Simulation summary

Calculations on the reaction Si-O + H2O → Si-OH + H-O of one molecule with one Si-O bond in amorphous SiOCN with 11% H (modelled as Si40O40N18C10H14) (at one 1.67 Å bond picked for a low product, with the attacked Si bonded to 3 O and 1 C, and the leaving O to 2 Si at an angle of 172° to the bond, with the molecule beside it, before it reacts) with r2SCAN+rVV10 (remark: the glass is a bond-switching model) yield a separation between the Si under attack and the departing O of 1.67 Å, an interatomic distance from the attacked Si center to the O of the reacting molecule of 4.41 Å, an interatomic distance between the reacting molecule's O and the migrating H of 0.97 Å and a r(leaving O···transferred H) of 3.68 Å.
Calculations on the reaction Si-O + HCl → Si-Cl + H-O of one molecule with one Si-O bond in Si<sub>36</sub>O<sub>75</sub>H<sub>6</sub> model of amorphous SiO<sub>2</sub> with a 1:6 OH-to-Si ratio (after reaction at a typical 1.6 Å bond between the Si under attack (4 O neighbors) and the leaving O (2 Si neighbors, bond angle 150°)) with r2SCAN+rVV10 (remark: the glass is a bond-switching model) yield a separation between the Si under attack and the departing O of 2.91 Å, an interatomic distance from the attacked Si center to the Cl of the reacting molecule of 2.03 Å, an interatomic distance between the reacting molecule's Cl and the migrating H of 3.77 Å and a r(leaving O···transferred H) of 0.97 Å.
Calculations on the reaction Si-O + H2 → Si-H + H-O of one molecule with one Si-O bond in amorphous SiO2 (at one 1.65 Å bond picked for a low transition state, with the attacked Si bonded to 4 O, and the leaving O to 2 Si at an angle of 157° to the bond, with the molecule beside it, before it reacts) with r2SCAN+rVV10 (remark: a learned potential made the glass) yield a separation between the Si under attack and the departing O of 1.65 Å, an interatomic distance from the attacked Si center to the attacking H of the reacting molecule of 3.30 Å, a H(attacking)–H(transferred) distance of 0.74 Å and a r(leaving O···transferred H) of 2.53 Å.
Calculations on the reaction Si-O + H2O → Si-OH + H-O of one molecule with one Si-O bond in borophosphosilicate glass with three B and two P to 14 Si (modelled as Si28B6P4O75) (at one 1.65 Å bond picked for a low product, with the attacked Si bonded to 4 O, and the leaving O to 1 P and 1 Si at an angle of 137° to the bond, in the product) with r2SCAN+rVV10 (remark: the glass is a bond-switching model) yield a separation between the Si under attack and the departing O of 3.64 Å, an interatomic distance from the attacked Si center to the O of the reacting molecule of 1.61 Å, an interatomic distance between the reacting molecule's O and the migrating H of 3.02 Å and a r(leaving O···transferred H) of 1.00 Å.
With r2SCAN+rVV10, we obtain for the reaction Si-O + H2 → Si-H + H-O of one molecule with one Si-O bond in OSG network (SiCOH) of composition Si<sub>27</sub>C<sub>18</sub>O<sub>45</sub>H<sub>54</sub> with 1.5 silicon atoms per CH3 group (product state for one representative 1.64 Å bond, attacked Si coordinated to 3 O and 1 C, leaving O coordinated to 2 Si at 138° to that bond) (remark: the glass is a bond-switching model) a separation between the Si under attack and the departing O of 3.67 Å, an interatomic distance from the attacked Si center to the attacking H of the reacting molecule of 1.49 Å, a H(attacking)–H(transferred) distance of 1.87 Å and a r(leaving O···transferred H) of 0.97 Å.
Calculations on the reaction Si-O + HBr → Si-Br + H-O of one molecule with one Si-O bond in Si<sub>2</sub>N<sub>2</sub>O with an amorphous structure (in the pre-reaction complex at one 1.62 Å bond selected for its low-energy transition state, attacked Si coordinated to 2 O and 2 N, leaving O to 2 Si at 120° to that bond) with r2SCAN+rVV10 (remark: a learned potential made the glass) yield a separation between the Si under attack and the departing O of 1.62 Å, an interatomic distance from the attacked Si center to the Br of the reacting molecule of 3.29 Å, an interatomic distance between the reacting molecule's Br and the migrating H of 1.43 Å and a r(leaving O···transferred H) of 2.70 Å.
Calculations on the reaction Si-O + H2O → Si-OH + H-O of one molecule with one Si-O bond in Si<sub>22</sub>C<sub>22</sub>O<sub>33</sub>H<sub>66</sub> model of organosilicate glass (SiCOH) with a methyl-to-silicon ratio of 1 (precursor complex at one typical site, r(Si–O) = 1.62 Å, first shell of attacked Si: 3 O + 1 C, of leaving O: 2 Si, θ(Si–O–Si) = 168°) with r2SCAN+rVV10 (remark: the glass is a bond-switching model) yield a separation between the Si under attack and the departing O of 1.62 Å, an interatomic distance from the attacked Si center to the O of the reacting molecule of 3.25 Å, an interatomic distance between the reacting molecule's O and the migrating H of 0.97 Å and a r(leaving O···transferred H) of 2.93 Å.
With r2SCAN+rVV10, we obtain for the reaction Si-O + H2O → Si-OH + H-O of one molecule with one Si-O bond in CH<sub>2</sub>-bridged OSG (SiCOH) with CH<sub>2</sub> at 25% of the bridging sites (modeled as Si<sub>32</sub>C<sub>16</sub>O<sub>48</sub>H<sub>32</sub>) (at one typical 1.63 Å bond of the attacked SiO4 unit, leaving O shared by 2 Si with a bond angle of 144°, transition-state values) (remark: the glass is a bond-switching model) a separation between the Si under attack and the departing O of 1.96 Å, an interatomic distance from the attacked Si center to the O of the reacting molecule of 1.77 Å, an interatomic distance between the reacting molecule's O and the migrating H of 1.53 Å and a r(leaving O···transferred H) of 1.01 Å.
With r2SCAN+rVV10, we obtain for the reaction Si-O + HCl → Si-Cl + H-O of one molecule with one Si-O bond in amorphous Si-O-C network in which 9% of the atoms are C and none are H (model stoichiometry Si<sub>42</sub>C<sub>10</sub>O<sub>64</sub>) (in the pre-reaction complex at one 1.7 Å bond selected for its low-energy transition state, attacked Si coordinated to 3 O and 1 C, leaving O to 2 Si at 125° to that bond) (remark: the glass is a bond-switching model) a separation between the Si under attack and the departing O of 1.69 Å, an interatomic distance from the attacked Si center to the Cl of the reacting molecule of 3.99 Å, an interatomic distance between the reacting molecule's Cl and the migrating H of 1.29 Å and a r(leaving O···transferred H) of 3.83 Å.